Calculated properties

We ran GGA-PBEsol on cubic ordered Mg0.75Zn0.25O (No. 221) (remark: doubtful: it includes the strain energy of another functional's geometry) and found that its energy of mixing from ZnO and MgO in the Fm-3m structure is -7.375 meV/atom.